Crystal, System, Theory, Remark, Result
splitting of the Si–F bond in Si(SiH3)3–F (a cluster mimicking Si after halogen-based etching) by molecular water under aqueous conditions, "4 further explicit waters, in pure water, associative path", ωB97M-V/SMD//B3LYP-D4, this method missed its lab check, "Gibbs free energy barrier at 25 °C (largest rise from the reactants or any preceding minimum) 73.9 kJ mol⁻¹; log10 k (Eyring, per bond, k in s⁻¹, 25 °C, pure water) -0.2"
hydrolysis of Ti(OH)3–OTi(OH)3 (a cluster mimicking TiO2) at the Ti–O bond promoted by NH3(aq), "3 further explicit waters, etchant at 1 mol/L, hydrolysis", ωB97M-V/C-PCM//B3LYP-D4, "this method missed its lab check; B3LYP-D4 and ωB97M-V disagree, so the saddle may be misplaced; the metal has fewer neighbors than in many solids, so may react far more easily than its film; the metal may hold too few waters; ωB97M-V's barriers on metals are below measured ones; forms with a further bridge, which can be much lower, were left out", Gibbs free energy barrier at 25 °C (largest rise from the reactants or any preceding minimum) 22.6 kJ mol⁻¹; common logarithm of the transition-state theory (TST) rate per bond per second in 1 molar etchant at 25 °C 8.8
aqueous oxidation of the Si-Sb bond of Si(OH)3-SbH2 (a cluster model of antimony-doped silicon) by peracetic acid, "3 further explicit waters, etchant at 1 mol/L, an alternative to the lowest path found, multistep oxidation", r2SCAN-D4/SMD//B3LYP-D4, this method missed its lab check, Gibbs free energy barrier at 25 °C (largest rise from the reactants or any preceding minimum) 59.0 kJ mol⁻¹
aqueous cleavage of the Si-Si bond of SiF3-SiH2CH3 (a cluster model of carbon-doped silicon) by HF, "3 further explicit waters, etchant at 1 mol/L, associative path", LC-ωPBE-D3(BJ)/SMD//B3LYP-D4, this method missed its lab check, Gibbs free energy barrier at 25 °C (largest rise from the reactants or any preceding minimum) 129.4 kJ mol⁻¹; common logarithm of the transition-state theory (TST) rate per bond per second in 1 molar etchant at 25 °C -9.9
reaction of aqueous HF plus H3O⁺ that breaks the Ge–N bond in a GeF3-NH2 cluster representing the oxidized surface of germanium nitride, "3 further explicit waters, etchant at 1 mol/L, its parts already together, an alternative to the lowest path found, associative path", LC-ωPBE-D3(BJ)/SMD//B3LYP-D4, "this method missed its lab check; rough, as a constrained structure stands in for a saddle", Gibbs free energy barrier at 25 °C (largest rise from the reactants or any preceding minimum) 101.9 kJ mol⁻¹
combined attack of H3PO4 and H3O⁺ on a SiF3-OSiH3 cluster representing SiO2 with Si–O bond rupture in aqueous medium, "3 further explicit waters, etchant at 1 mol/L, its parts already together, associative path", ωB97M-V/SMD//B3LYP-D4, "this method missed its lab check; rough, as its top isn't a saddle", Gibbs free energy barrier at 25 °C (largest rise from the reactants or any preceding minimum) 60.8 kJ mol⁻¹; base-10 logarithm of the per-bond Eyring rate in s⁻¹ at 25 °C and a pre-associated etchant concentration of 1 mol L⁻¹ 2.1
the aqueous cleavage of the Si-Si bond of SiH(SiH3)2-SiH3 (a cluster model of silicon) by HF, "no further explicit waters, etchant at 1 mol/L, direct path with no adduct", ωB97M-V/C-PCM//B3LYP-D4, this method missed its lab check, Gibbs free energy barrier at 25 °C (largest rise from the reactants or any preceding minimum) 191.3 kJ mol⁻¹; common logarithm of the transition-state theory (TST) rate per bond per second in 1 molar etchant at 25 °C -20.7
"the aqueous oxidation of the Si-Si bond of SiH(OH)-Si on an edge of a ten-atom cage cut from silicon and capped with H, as on a (100) face (a cluster model of silicon) by H2O2 with HF", "3 further explicit waters, etchant at 1 mol/L, its parts already together, multistep oxidation", ωB97M-V/SMD//B3LYP-D4, this method missed its lab check, Gibbs free energy barrier at 25 °C (largest rise from the reactants or any preceding minimum) 73.8 kJ mol⁻¹; base-10 logarithm of the per-bond Eyring rate in s⁻¹ at 25 °C and a pre-associated etchant concentration of 1 mol L⁻¹ -0.1
wet-etch step in which HBr in water breaks the Al-As bond of the AlAs cluster model Al(OH)2(H2O)-AsH2, "3 further explicit waters, etchant at 1 mol/L, its parts already together, an alternative to the lowest path found, a path on which the metal first binds the new group", PBE0-D3(BJ)/SMD//B3LYP-D4, "this method missed its lab check; the metal has fewer neighbors than in many solids, so may react far more easily than its film; the metal may hold too few waters; ωB97M-V's barriers on metals are below measured ones", Gibbs free energy barrier at 25 °C (largest rise from the reactants or any preceding minimum) 38.6 kJ mol⁻¹
aqueous cleavage of the Si-O bond of Si(OH)F2-OH by HO2⁻ (keeping its O-O bond), "3 further explicit waters, etchant at 1 mol/L, associative path", ωB97M-V/C-PCM//B3LYP-D4, this method missed its lab check, Gibbs energy of activation at 25 °C taken as the largest increase from the reactants or any preceding minimum on or off the reaction path 90.3 kJ mol⁻¹; common logarithm of the transition-state theory (TST) rate per bond per second in 1 molar etchant at 25 °C -3.0
aqueous oxidation of the Si-Sb bond of SiH2(OH)-SbH2 (a cluster model of antimony-doped silicon) by H2O2 with HF, "3 further explicit waters, etchant at 1 mol/L, its parts already together, one-step oxidation", r2SCAN-D4/SMD//B3LYP-D4, this method missed its lab check, Gibbs free energy barrier at 25 °C (largest rise from the reactants or any preceding minimum) 57.4 kJ mol⁻¹; base-10 logarithm of the per-bond Eyring rate in s⁻¹ at 25 °C and a pre-associated etchant concentration of 1 mol L⁻¹ 2.7
"the aqueous cleavage of the Si-C bond of Si(OH)3-CH2F (a cluster model of a low-k film, as made or after a plasma) by HF", "3 further explicit waters, etchant at 1 mol/L, associative path", ωB97M-V/SMD//B3LYP-D4, this method missed its lab check, Gibbs free energy barrier at 25 °C (largest rise from the reactants or any preceding minimum) 147.7 kJ mol⁻¹; common logarithm of the transition-state theory (TST) rate per bond per second in 1 molar etchant at 25 °C -13.1; log_10 of the per-bond second-order Eyring rate constant (M⁻¹ s⁻¹) at 25 °C in the dilute limit -13.1